First-principles data

[HSE06 ΔSCF on r2SCAN geometries] amorphous ternary oxide containing indium and zinc in a mole ratio of 2 to 1, In atom (neighbours O at 2.03, 2.06, 2.12 and 2.14 Å; nearest metal Zn at 3.16 Å), defect-free quenched configuration #5 (remark: not checked against measurements; a learned potential made the glass): In 3d XPS binding energy shift vs. the mean over In atoms in the defect-free film = 0.61 eV
[LAK ΔSCF on r2SCAN geometries] amorphous In2O3, In atom (neighbours O at 2.06, 2.10, 2.16, 2.16 and 2.31 Å; nearest metal In at 3.13 Å; 2.87 Å from the defect) at interstitial H (charge +1; as a hydroxyl; nearest metals In at 2.6 Å, In at 2.7 Å, In at 2.8 Å, In at 2.9 Å and In at 2.9 Å) (remark: not checked against measurements; a learned potential made the glass; without the cell's charged background, about 0.2 eV higher per unit of positive charge): In 3d XPS binding energy shift vs. the mean over In atoms in the defect-free film = 0.26 eV